DFT results

At the r²SCAN level, a (1 1 0) slab of Ir2Co in I4/mmm (9.4 Å film) shows a net moment of 0.78 μB per atom. According to r²SCAN, MgMoPd6 in P4/mmm has a density of states within about 0.4 eV of the Fermi level of 0.543 states/eV per atom.